DFT results

amorphous In-Ga-Zn-O (In:Ga:Zn = 10:1:1), In atom (neighbours O at 2.02, 2.06, 2.07 and 2.08 Å; nearest metal In at 3.14 Å; 3.05 Å from the defect) at an O vacancy holding one H (charge 0; as H on metal; the missing O was bonded to 3 In; nearest metals In at 2.1 Å, In at 2.1 Å, In at 3.1 Å, In at 3.7 Å and Ga at 3.7 Å) by HSE06 on r2SCAN geometries (remark: not checked against measurements; a learned potential made the glass; it may ionize in a larger cell; this method's Ga and In couplings were 30 to 70% too small in two measured radicals; the isotropic part lacks core polarization; this form is never the stable one in HSE06) -> A_iso(¹¹⁵In) 397 MHz, principal ¹¹⁵In hyperfine coupling constant of least magnitude 389 MHz, middle eigenvalue of the In-115 hyperfine matrix (ordered by magnitude) 389 MHz, largest-magnitude eigenvalue of the In-115 hyperfine matrix 414 MHz
low-density amorphous InGaZnO₄ (5.24 g/cm³), 11 O atoms (those within 4 Å of the defect) at interstitial H (charge -1; as H on metal; nearest metals Ga at 1.6 Å, Ga at 1.8 Å, Ga at 2.6 Å, Zn at 2.7 Å and Zn at 3.4 Å) by r2SCAN meta-GGA (remark: not checked against measurements; a learned potential made the glass; usually not the lowest form at this charge; without the cell's charged background, about 0.2 eV higher per unit of positive charge) -> average initial-state O 1s core-level binding energy shift relative to the same atoms in the defect-free structure -0.16 eV
orthorhombic TiNi₂Cu (Pmmn), crystal structure from r2SCAN, cell edges a, c, b in order of increasing length by DFT (PBEsol) -> product of bulk resistivity and electron mean free path for current along a, with constant mean free path 8.92 ×10⁻¹⁶ Ω m², (ρ₀λ)_b, constant mean free path 9.97 ×10⁻¹⁶ Ω m², ρλ along the c axis at constant λ 21.8 ×10⁻¹⁶ Ω m², resistivity × mean free path (constant MFP, based on direction-averaged conductivity) 11.6 ×10⁻¹⁶ Ω m²
clean (111) surface of rhodium, As atom (bonded to 3 Rh of the surface) of reacted AsH3 (split into As (on Rh) and 3 × H (on Rh)), adsorbed at a surface density of 1.01 × 10¹⁴ per cm² by r2SCAN+rVV10 (remark: other products may be lower) -> adsorbate–surface As–Rh bond length 2.36 angstrom, Δz above the uppermost heavy atom of the adsorbate-free surface 1.9 angstrom